Simulation summary

RPBE//rev-vdW-DF2 predicts that BH2* on Cl-precovered Rh(111), 6.0 Cl nm⁻² (1.01 nm² cell) (remark: the same calculation in rev-vdW-DF2 missed its lab check on clean surfaces) has an E_f (vs. BH3(g), H2(g)) of -1.46 eV and a shift in adsorption energy vs. the clean surface (positive if weaker) of 0.37 eV. optB88-vdW//rev-vdW-DF2 gives C2 adsorbed on Ru(0001) precovered with 7.9 O per nm² (1.02 nm² cell) (remark: the same calculation in rev-vdW-DF2 missed its lab check on clean surfaces; the layer rearranges into a higher form than its reference, and a lower one may exist) an E_f (vs. CH4(g), H2(g)) of 4.31 eV and a shift in adsorption energy vs. the clean surface (positive if weaker) of 1.27 eV. HISS gives nitrogen incorporated in place of oxygen in an amorphous oxide of In, Ga and Zn in the atomic ratio 1:2:1 (at an O site originally bonded to Ga at 1.84 Å, Ga at 1.87 Å, Zn at 2.33 Å, Fermi level at the conduction band minimum, against ½N2 and ½O2) (remark: a learned potential made the glass; not checked against measurements, and a related check on crystals missed; one site in one model) a defect formation energy E^f[X^q] for q = +1 of 6.23 eV and a defect formation energy E^f[X^q] for q = -1 of 3.69 eV. DFT (r2SCAN) predicts that F at an interstitial site in amorphous In-Ga-Zn oxide (In:Ga:Zn = 1:3:6 at. ratio) (mean over sites, Fermi level at the conduction band minimum, against ½F2) (remark: a learned potential made the glass; not checked against measurements) has a defect formation energy E^f[X^q] for q = -1 of -3.43 eV. r2SCAN+rVV10//rev-vdW-DF2 gives NH on Si-terminated CoSi2(111) (remark: the same calculation in rev-vdW-DF2 missed its lab check) an E_f (vs. NH3(g), H2(g)) of 0.42 eV. optB88-vdW//rev-vdW-DF2 predicts that CH2CHCH2 on CH3C-precovered Ir(111) (3.7 CH3C/nm²) (1.61 nm² cell) (remark: the same calculation in rev-vdW-DF2 missed its lab check on clean surfaces) has an E_f (vs. CH4(g), H2(g)) of 1.95 eV. optB88-vdW//rev-vdW-DF2 gives Al(Me-amd)(CH3)* on mixed Al/Ni-terminated NiAl(110) (Me-amd: N,N'-dimethylacetamidinate) (remark: the same calculation in rev-vdW-DF2 missed its lab check) a formation energy ΔEf with respect to solid aluminum and gaseous CH4, NH3 and H2 of 2.18 eV. rev-vdW-DF2 gives cyclo[C(CH2)CCHCHCH]* on Si-terminated PtSi(011) (lattice axes b < a < c) (remark: this method missed its lab check) an E_f (vs. CH4(g), H2(g)) of 6.13 eV.